Calculated properties

aqueous [InCl6]³⁻ ion, octahedral, S = 0 by B3LYP-D4/C-PCM with no outer waters => minimum indium-to-chlorine bond distance 2.591 angstrom, longest In–Cl bond length 2.598 angstrom